Formula  Case  Method  Average Si–Si bond distance to the substrate before the kick [Å]  Si-Si bond length within the group (before the kick) [Å]  Average length of the Si-F bonds within the group before the kick [Å]  Si-H interatomic distance within the group, before the kick [Å]  Initial net Bader charge of the group [e]
Si(111), with one H on each top Si atom, then modified (added HF: 1.7 per nm²)  recoil ejection of Si(SiH)F2 from the surface, kick along the outward normal to the group Si(SiH)F2 as a whole, which has 3 Si-Si bonds to the surface and whose Si lies 2.98 Å below the highest atom, 1.15 nm² cell at 0 K  r²SCAN  2.35  2.33  1.60  1.48  -0.12